Calculated properties

Compound & System & Method & Remark & Quadrupole coupling C_Q of ¹⁷O [MHz] \\
\hline
a-InGaZnO$_{4}$ & O atom (bonded to 2 In and 1 Ga; to 3 In and 1 Ga without the defect; 3.64 Å from the defect) at interstitial H (charge -1; as a hydroxyl; nearest metals Ga at 2.4 Å, Zn at 2.7 Å, In at 2.7 Å, Ga at 2.9 Å and Ga at 3.0 Å) & LAK on r²SCAN geometries & such values missed their lab check; a learned potential made the glass; metals trap two of the electrons, and in HSE06 such forms are almost never as stable as charge +1; includes a lasting rearrangement of the glass & 4.50 \\